Task: estimate the TM result for Y2ScAlN4 (I-4) (remark: doubtful: it includes the strain energy of another functional's geometry).
Answer: ΔEf -1.40 eV per atom

Task: estimate the SCAN result for Ti4Si3Ge (P2/m) (remark: doubtful: it includes the strain energy of another functional's geometry).
Answer: ΔEf -0.53 eV per atom